DFT-PBEsol predicts that orthorhombic KY2MnO5 (Immm, No. 71) has an atomic volume of 13 Å³ per atom.
DFT-PBEsol gives Fe2NiAs (I-4) an a-axis lattice constant of 9.098 Å, a lattice parameter c of 4.523 Å, a crystallographic density D_x of 8.704 g cm⁻³, an avg. NN distance r_NN of 2.313 Å and a minimum nearest-neighbour distance of 2.280 Å.
MS-B86bl gives Sn_{In} in tetragonal ScZr9In2 (P4/mmm, No. 123) (1 out of 4) an electronic density of states near the Fermi level (within about 0.4 eV) of 1.132 states/eV per atom.
TM predicts that the (010) surface of SrI2 (Pbca) (22.7 Å film) (remark: doubtful: it includes the strain energy of another functional's geometry) has a surface formation energy of 0.2 J/m^2.
AM05 gives the (100) facet of tetragonal YZnRhGe2 (I-4m2, No. 119) (d_slab = 4.0 Å) (remark: doubtful: it includes the strain energy of another functional's geometry) a surface formation energy of 1.5 J/m^2.
DFT-HSE06 predicts that a neutral He interstitial in Ca4PAsBr2 (P2/m) (32-atom cell) has a calculated widest band gap in the vicinity of the Fermi level of 2.248 eV and a calculated gap between the highest occupied and lowest unoccupied levels of 2.248 eV.
r2SCAN+D3(BJ)-ATM+SOC predicts that As substituting for Se (site 5 of 5) in Hf4ZrS5Se5 (Cm) (1 in 10) has a calculated widest band gap in the vicinity of the Fermi level of 0.598 eV and a calculated gap between the highest occupied and lowest unoccupied levels of 0.000 eV.
DFT-r2SCAN gives neutral V_{S} (4-fold site) in monoclinic MgMnBi2S4Cl2 (C2/m, No. 12) (calculated in a cell of 30 atoms) (remark: not the ground state) a calculated widest band gap in the vicinity of the Fermi level of 1.112 eV and a calculated gap between the highest occupied and lowest unoccupied levels of 1.112 eV.
BEEF-vdW predicts that O_{P} in hexagonal LaNiP (P63/mmc, No. 194) (1 out of 12) has a substitution energy of -0.1 eV.
DFT-r2SCAN predicts that the (100) facet of tetragonal La2Mn2O3Se2 (I4/mmm, No. 139) (d_slab = 6.0 Å) (remark: not the ground state) has an electronic density of states near the Fermi level (within about 0.2 eV) of 0.119 states/eV per atom, an electron spin polarization in an energy window around E_F of 21.50 % and a largest on-site spin moment of 4.262 Bohr magnetons.
DFT-r2SCAN predicts that VRuAg2 (P4/nmm) has a formation energy from the elements of -0.1 eV atom⁻¹.
DFT-PBEsol gives As_{Te} (site 2 of 2) in orthorhombic CaAl2Te4 (Cccm, No. 66) (1 out of 16) a substitution energy of 1.4 eV.
DFT-r2SCAN gives a (110)-oriented film of ordered GaP0.5As0.5 (ca. 10 Å thick, outermost arsenic exchanged for antimony) an electron affinity χ of 4.0 eV.
GAM predicts that neutral Mn_{S} in trigonal MnS2O6F2 (P-3, No. 147) (calculated in a cell of 33 atoms) has a calculated widest band gap in the vicinity of the Fermi level of 0.838 eV and a calculated gap between the highest occupied and lowest unoccupied levels of 0.000 eV.
DFT-PBEsol gives the (010) surface of SnTaNbO6 (Cm) (3.8 Å film) an electron affinity χ of 3.6 eV.
DFT-r2SCAN gives cubic Mg7Sc (Fm-3m, No. 225) an a-axis lattice constant of 9.036 Å.
DFT-HSE06 predicts that the (001) surface of SiSn (Fmmm) (11.0 Å film, hydrogen-capped) (remark: doubtful: it includes the strain energy of another functional's geometry) has a surface energy referenced to the bulk and molecular H2 of 0.771 J/m^2.
PET-OMat-S (machine-learned potential) predicts that the (100) facet of monoclinic W2Pt4Ni3 (C2/m, No. 12) (d_slab = 8.1 Å) has a surface formation energy of 2.7 J/m^2.
DFT-HSE06 predicts that C substituting for As in GaAlAsSb (P-4m2) (1 in 8) has a calculated widest band gap in the vicinity of the Fermi level of 0.802 eV and a calculated gap between the highest occupied and lowest unoccupied levels of 0.000 eV.
r2SCAN+D3(BJ)-ATM gives rhombohedral Zr3NbO (R-3m, No. 166) an electronic density of states near the Fermi level (within about 0.4 eV) of 0.736 states/eV per atom.
DFT-HSE06 gives the (100) surface of Ta2Si (I4/mcm) (15.3 Å film) an electron work function of 3.8 eV.
DFT-r2SCAN predicts that the (010) facet of monoclinic Y5ZrN6 (C2/m, No. 12) (d_slab = 15.3 Å) has an avg. NN distance r_NN of 2.299 Å, a height difference between the highest and lowest nuclei in the film of 13.53 Å and a minimum nearest-neighbour distance of 2.096 Å.
PET-OMat-S (machine-learned potential) gives rhombohedral Ga3Al4N7 (R-3m, No. 166) a polycrystalline shear modulus in the Voigt-Reuss-Hill approximation of 162.3 GPa, an E_VRH of 393.0 GPa, a C11 of 504.4 GPa, a C12 of 116.8 GPa, a C13 of 64.21 GPa and a C33 of 538.4 GPa.
TM gives Bi substituting for Cu in Cu2GeS3 (Imm2) (1 in 10) an electronic density of states near the Fermi level (within about 0.4 eV) of 0.132 states/eV per atom.
mTASK gives monoclinic SrSbO3 (C2/m, No. 12) an effective mass of electrons of 0.31 m_0.
DFT-HSE06 gives the (010) facet of orthorhombic IrPdGe2 (Pmn21, No. 31) (d_slab = 11.1 Å) a calculated band gap of 0.0 eV.
DFT-HSE06 gives a (110)-oriented film of CaLaS2 (slab thickness ca. 12 Å, Miller indices {100} referred to the underlying cubic lattice) a calculated band gap of 0.0 eV.
OFR2 gives hexagonal AgIn (P6/mmm, No. 191) (remark: doubtful: it includes the strain energy of another functional's geometry) a formation energy from the elements of 0.0 eV atom⁻¹.
r2SCAN+rVV10 gives In substituting for Mg in Sr4Mg3 (Cmmm) (1 in 12) (remark: doubtful) a substitution energy of -0.8 eV.
WC predicts that monoclinic Mg2Pd2Ga3 (C2/m, No. 12) (remark: doubtful: it includes the strain energy of another functional's geometry) has a formation energy from the elements of -0.5 eV atom⁻¹.
DFT-r2SCAN predicts that tetragonal Ta4N5 (I4/m, No. 87) has an a-axis lattice constant of 6.872 Å, a lattice parameter c of 4.274 Å, a crystallographic density D_x of 13.06 g cm⁻³, an avg. NN distance r_NN of 2.107 Å and an average distance between Ta and its 6 nearest neighbours of 2.160 Å. Measurements on it find a = 6.84, c = 4.241 Å (tetragonal).
PET-OMAD-S+D3(BJ) (machine-learned potential) gives In4AlGa7P6As6 (P1) a bulk modulus of 72 GPa.